Simulation summary

the reaction SiH4* → SiH3* + H* on Si-terminated C54-TiSi2(111) precovered with 8.8 Br per nm², 1.36 nm² cell by harmonic transition-state theory on RPBE//rev-vdW-DF2 (remark: the surface itself rearranges; an adsorbed state may be short-lived; the layer has a lower arrangement that the search missed; the barrier may be too high, as the path starts above the reactants' lowest state; counts from the reactant's rearranged layer; the top may be too high, as its layer is in a higher form than the reactant's; the search may have missed a lower arrangement of the layer; may include a further rebuilding of the surface; the layer is metastable) → log10 of the backward rate constant in s⁻¹ (300 °C, per site at unit coverages) 2.5
I-I bond scission in adsorbed I2 to give 2 I* on W(110) by harmonic transition-state theory on RPBE//rev-vdW-DF2 (remark: no saddle, as the path falls straight to the products; a reactant or product has no intact minimum) → log10 of the backward rate constant in s⁻¹ (300 °C, per site at unit coverages) 6.7
the reaction CH3OH* → CH3* + OH* on Mo(110) precovered with 10.7 F per nm², 1.12 nm² cell by harmonic transition-state theory on r2SCAN+rVV10//rev-vdW-DF2 (remark: the same calculation in rev-vdW-DF2 missed its lab check on clean surfaces' barriers; the layer has a lower arrangement that the search missed; counts from the reactant's rearranged layer; the top may be too high, as its layer is in a higher form than the reactant's) → log10 of the backward rate constant in s⁻¹ (300 °C, per site at unit coverages) -7.6
decomposition of chemisorbed or physisorbed AlH(CH3) to surface-bound Al(CH3) and H on Al/Co-terminated CoAl(110) by harmonic transition-state theory on RPBE//rev-vdW-DF2 → log10 of the backward rate constant in s⁻¹ (300 °C, per site at unit coverages) 12.0
SiBr2Cl2(a) → SiBrCl2(a) + Br(a) on the Si-terminated (112) face of the tetragonal polymorph of MoSi2 by harmonic transition-state theory on RPBE//rev-vdW-DF2 → log10 of the backward rate constant in s⁻¹ (300 °C, per site at unit coverages) -6.4, log10 of the reaction probability per collision from the gas (300 °C) -12.7
reaction Ni(CH2CHCH2)(Cp)* → Ni(Cp)* + CH2CHCH2* on Ni(111) by harmonic transition-state theory on RPBE//rev-vdW-DF2 (remark: the path may rise further; only an estimate, as no saddle converged) → log10 of the backward rate constant in s⁻¹ (300 °C, per site at unit coverages) -4.1, log10 of the reaction probability per collision from the gas (300 °C) -14.1
AlH(CH3)2Br* → AlH(CH3)2* + Br* step on the Al-terminated γ-TiAl(110) slab by harmonic transition-state theory on rev-vdW-DF2 (remark: this method missed its lab check on barriers; the barrier may be far too high, as the path may not begin at the reactant's lowest pose; an earlier saddle may be higher) → log10 of the backward rate constant in s⁻¹ (300 °C, per site at unit coverages) 8.2
reaction star-C4* → CCC* + C* on Ni-terminated δ-Ni2Si(100) (axes b < a < c), star-C4: three bare carbon atoms around a fourth by harmonic transition-state theory on optB88-vdW//rev-vdW-DF2 (remark: the same calculation in rev-vdW-DF2 missed its lab check on barriers) → log10 of the backward rate constant in s⁻¹ (300 °C, per site at unit coverages) 5.0
SiI3OC(CH3)(CHC(CH3)(O))(a) → acac(a) + SiI3(a) on CoSi (100) with Co/Si termination, acac: acetylacetonate by harmonic transition-state theory on RPBE//rev-vdW-DF2 (remark: only an estimate, as no saddle converged; further bonds break past the saddle) → log10 of the backward rate constant in s⁻¹ (300 °C, per site at unit coverages) -2.6, log10 of the reaction probability per collision from the gas (300 °C) -7.6
the reaction SiCl3N(C(CH3)(NCH(CH3)2))(CH(CH3)2)* → iPr-amd* + SiCl3* on Si-terminated NiSi2(111), iPr-amd: N,N'-diisopropylacetamidinate by harmonic transition-state theory on rev-vdW-DF2 (remark: this method missed its lab check on barriers; the saddle is mainly another motion than the bond's breaking) → log10 of the backward rate constant in s⁻¹ (300 °C, per site at unit coverages) -6.7, log10 of the reaction probability per collision from the gas (300 °C) -11.0
the reaction Mo(HF)NF3* → MoNF3* + HF* on Mo/N-terminated β-Mo2N(001) by harmonic transition-state theory on RPBE//rev-vdW-DF2 (remark: a lower minimum than the products' lies just after the saddle) → log10 of the backward rate constant in s⁻¹ (300 °C, per site at unit coverages) 12.0
the reaction Rh(MeCp)(chd)* → Rh(cyclo[C(CH2)CHCHCHCH])(chd)* + H* on Rh(211), chd: 1,3-cyclohexadiene by harmonic transition-state theory on optB88-vdW//rev-vdW-DF2 (remark: the same calculation in rev-vdW-DF2 missed its lab check on barriers; a bond is so stretched that an adsorbate may be little more than its pieces) → log10 of the backward rate constant in s⁻¹ (300 °C, per site at unit coverages) -5.4
the reaction Ti(NH3)Br2* → Ti(NH3)Br* + Br* on N/Ti-terminated TiN(100) by harmonic transition-state theory on RPBE//rev-vdW-DF2 (remark: a lower minimum than the products' lies just after the saddle) → log10 of the backward rate constant in s⁻¹ (300 °C, per site at unit coverages) 13.0
SiF3CH3* → CH3* + SiF3* on Si-terminated tetragonal WSi2(112) by harmonic transition-state theory on RPBE//rev-vdW-DF2 → log10 of the backward rate constant in s⁻¹ (300 °C, per site at unit coverages) -10.6, log10 of the reaction probability per collision from the gas (300 °C) -20.2
decomposition of chemisorbed or physisorbed AlH2F to surface-bound AlHF and H on Al/Rh-terminated RhAl(110) by harmonic transition-state theory on RPBE//rev-vdW-DF2 (remark: a bond is so stretched that an adsorbate may be little more than its pieces) → log10 of the backward rate constant in s⁻¹ (300 °C, per site at unit coverages) 11.9
reaction hfac* + HI* → Hhfac* + I* on Ru(0001), Hhfac: hexafluoroacetylacetone (enol), hfac: hexafluoroacetylacetonate by harmonic transition-state theory on rev-vdW-DF2 (remark: this method missed its lab check on barriers) → log10 of the backward rate constant in s⁻¹ (300 °C, per site at unit coverages) -1.6
reaction Co(iPr-amd)2* → Co(CH3CH(CH2)NC(CH3)NCH(CH3)CH3)(iPr-amd)* + H* on Co(0001), iPr-amd: N,N'-diisopropylacetamidinate by harmonic transition-state theory on RPBE//rev-vdW-DF2 (remark: may be bound too weakly, as this method favours another spin) → log10 of the backward rate constant in s⁻¹ (300 °C, per site at unit coverages) 1.0, log10 of the reaction probability per collision from the gas (300 °C) -34.4
reaction Co(CO)* → Co* + CO* on Si-terminated CoSi2(111) precovered with 2.7 Co per nm², surface cell area 1.12 nm² by harmonic transition-state theory on RPBE//rev-vdW-DF2 (remark: the program warned about an electronic state; only an estimate, as no saddle converged) → log10 of the backward rate constant in s⁻¹ (300 °C, per site at unit coverages) 0.7
the reaction SiH2OC(CF3)(CHC(CF3)(O))* → hfac* + SiH2* on Ir(111), hfac: hexafluoroacetylacetonate by harmonic transition-state theory on optB88-vdW//rev-vdW-DF2 (remark: the same calculation in rev-vdW-DF2 missed its lab check on barriers; further bonds break past the saddle) → log10 of the backward rate constant in s⁻¹ (300 °C, per site at unit coverages) 9.3
SiH2OCH3(ads) → CH3O(ads) + SiH2(ads) on NbSi2(10-12) with Si termination by harmonic transition-state theory on r2SCAN+rVV10//rev-vdW-DF2 (remark: the same calculation in rev-vdW-DF2 missed its lab check on barriers) → log10 of the backward rate constant in s⁻¹ (300 °C, per site at unit coverages) 8.1
step Ta(CH3)3Cl2* + H* → Ta(CH3)2Cl2* + CH4* on Al3Ta(110) with Al termination by harmonic transition-state theory on rev-vdW-DF2 (remark: this method missed its lab check on barriers) → log10 of the backward rate constant in s⁻¹ (300 °C, per site at unit coverages) -11.5
Al3Sc(111), Al/Sc-terminated: CN* → C* + N* by harmonic transition-state theory on rev-vdW-DF2 (remark: this method missed its lab check on barriers; an adsorbed atom has sunk below the surface) → log10 of the backward rate constant in s⁻¹ (300 °C, per site at unit coverages) -0.3
CH2CH(ads) → CH2(ads) + CH(ads) on TaSi2(10-12) with Si termination by harmonic transition-state theory on rev-vdW-DF2 (remark: this method missed its lab check on barriers; the surface itself rearranges) → log10 of the backward rate constant in s⁻¹ (300 °C, per site at unit coverages) 3.9
the reaction Al(iPr-amd)I* → AlI* + iPr-amd* on Al/Ni-terminated NiAl(110), iPr-amd: N,N'-diisopropylacetamidinate by harmonic transition-state theory on rev-vdW-DF2 (remark: this method missed its lab check on barriers; the saddle has no imaginary mode on a rigid slab; the barrier may be far too high, as the path may not begin at the reactant's lowest pose; DFT didn't follow the whole path) → log10 of the backward rate constant in s⁻¹ (300 °C, per site at unit coverages) 9.3
AlHCl2* → AlCl2* + H* on Cu(111) by harmonic transition-state theory on rev-vdW-DF2 (remark: this method missed its lab check on barriers) → log10 of the backward rate constant in s⁻¹ (300 °C, per site at unit coverages) 11.5, log10 of the reaction probability per collision from the gas (300 °C) 0.0
the reaction Ti(CH3CH(CH2)CH3)F3* + H* → TiF3* + CH3CH(CH3)CH3* on Al-terminated Al3Ti(110) by harmonic transition-state theory on r2SCAN+rVV10//rev-vdW-DF2 (remark: the same calculation in rev-vdW-DF2 missed its lab check on barriers; may include the slab's own magnetism) → log10 of the backward rate constant in s⁻¹ (300 °C, per site at unit coverages) 5.7
surface reaction Al(C2H5)3* + RuCl2(CO)3* ⟶ Al(C2H5)3Cl* + RuCl(CO)3* on the Al-terminated RuAl(100) slab by harmonic transition-state theory on RPBE//rev-vdW-DF2 (remark: a pose with a barely broken bond is lower; only an estimate, as no saddle converged) → log10 of the backward rate constant in s⁻¹ (300 °C, per site at unit coverages) 2.3
decomposition of chemisorbed or physisorbed SiClI to surface-bound SiI and Cl on Ni/Si-terminated NiSi(111) by harmonic transition-state theory on r2SCAN+rVV10//rev-vdW-DF2 (remark: the same calculation in rev-vdW-DF2 missed its lab check on barriers; no saddle, as the path falls straight to the products; further bonds break past the saddle) → log10 of the backward rate constant in s⁻¹ (300 °C, per site at unit coverages) 3.0
SiHF3(ads) → SiF3(ads) + H(ads) on Si-terminated IrSi(011) (axes b < a < c) by harmonic transition-state theory on RPBE//rev-vdW-DF2 → log10 of the backward rate constant in s⁻¹ (300 °C, per site at unit coverages) 2.1, log10 of the reaction probability per collision from the gas (300 °C) -7.1
H-loss step CH3NH2* → CH2NH2* + H* on the ScSi(010) slab (Sc/Si-terminated, bulk cell edges c < a < b) by harmonic transition-state theory on RPBE//rev-vdW-DF2 → log10 of the backward rate constant in s⁻¹ (300 °C, per site at unit coverages) 1.9, log10 of the reaction probability per collision from the gas (300 °C) -9.8